compound, symmetry, theory, E_form [eV atom⁻¹]
Mg₂S₂O₄, P2₁/c, r2SCAN+rVV10, -2.01
α-nickel pyrophosphate, -, r2SCAN+U, -2.10